Calculated properties

optB88-vdW predicts that ordered Fe3Ge0.5Si0.5 in P4/mmm, #123 has a density of states within about 0.4 eV of the Fermi energy of 0.952 states/eV per atom, a spin polarisation near the Fermi level of -49.26 % and a max. atomic spin moment m_s of 2.082 μB.
HSE gives a neutral vacant Ti site in intermetallic TiCu2Al in P2/m, #10 (36-atom supercell) a density of states within about 0.4 eV of the Fermi energy of 0.514 states/eV per atom.